First-principles data

* PtCu3Au4 (C2/m, no. 12): r2SCAN field gradient Vzz (Pt) 7.14 ×10²¹ V/m², field gradient's asymmetry (Pt) 0.86
* Ba2NiAu6Ge (R-3m, no. 166): r2SCAN field gradient Vzz (Au) -29.3 ×10²¹ V/m², field gradient's asymmetry (Au) 0.12, quadrupole coupling size (Au) 388 MHz, highest NQR line (Au) 194 MHz